Simulation summary

RuB$_4$ (ruthenium tetraboride) (P4$_2$/nmc, #137); HSE06; calculated band gap: 2.37 eV
AlF$_3$ (aluminum fluoride) (Pnma, #62); DD-r²SCANH; calculated band gap: 13.22 eV; vs experiment: AlF3 (R-3c): band gap = 11.0 eV (approximate value)